DFT results

Co in Fm3̄m, B-steps, running along a close-packed direction with triangular microfacets, on the (111) surface, unreconstructed, one layer high, from the vicinal (775) surface with terraces 13.4 Å wide
functional: RPBE on rescaled PBEsol geometries
remark: the same calculation in r2SCAN+rVV10 missed its lab check
E_step per period along the step: 376 meV
E_step per unit length: 149.9 meV/Å